Simulation summary

Task: estimate the PET-OMAD-S+D3(BJ) (machine-learned potential) result for monoclinic Te2P2S [C2/m, monoclinic].
Answer: bulk modulus 53 GPa

Task: estimate the MACE-MPA-0 (machine-learned potential) result for orthorhombic ZrTa7Co2Ni2 [Cmm2, orthorhombic].
Answer: bulk modulus 225 GPa

Q: What does PET-OMat-S (machine-learned potential) give for V2Se3 [P-1] (remark: not the ground state)?
A: The bulk modulus is 33 GPa.

Q: What does HSE give for orthorhombic Mg2LaPd [Cmcm, orthorhombic]?
A: The bulk modulus is 55 GPa.

Task: estimate the MACE-MPA-0 (machine-learned potential) result for orthorhombic V3FeN [Cmcm, orthorhombic].
Answer: bulk modulus 174 GPa

Q: What does SevenNet-l3i5 (machine-learned potential) give for triclinic BeZn2Hg2Te5 [P1, triclinic]?
A: The bulk modulus is 42 GPa.

Q: What does PET-OMat-S (machine-learned potential) give for monoclinic Pd2Pt8Ag [C2/m, monoclinic]?
A: The bulk modulus is 214 GPa.

Q: What does HSE give for hexagonal BaMo3Te3 [P63/m, hexagonal]?
A: The bulk modulus is 51 GPa.

Q: What does MACE-MPA-0 (machine-learned potential) give for orthorhombic Ba3Mg6Pt3Ag2Au [Fmm2, orthorhombic]?
A: The bulk modulus is 42 GPa.

Task: estimate the MACE-MPA-0 (machine-learned potential) result for CuHg2AlSe4 [I-4].
Answer: bulk modulus 49 GPa

Task: estimate the GGA-PBEsol result for tetragonal Mn4FePtNi4 [P4/m, tetragonal].
Answer: bulk modulus 174 GPa

Q: What does r²SCAN give for orthorhombic GaAl5P3Sb3 [Pmm2, orthorhombic]?
A: The bulk modulus is 70 GPa.